{"formula": "CaMg₂AsP", "sg": "P3m1, No. 156", "xc": "r2SCAN meta-GGA", "distance to the next valence band [eV]": 0.01}
{"formula": "AuAlS₂", "sg": "P2/c, No. 13", "xc": "r2SCAN meta-GGA", "distance to the next valence band [eV]": 1.78}
{"formula": "TlSrGaF₆", "sg": "P312, No. 149", "xc": "r2SCAN meta-GGA", "distance to the next valence band [eV]": 1.43}
{"formula": "Ga₄SnSb₂Te", "sg": "I4̄2m, No. 121", "xc": "r2SCAN+rVV10", "distance to the next valence band [eV]": 0.00}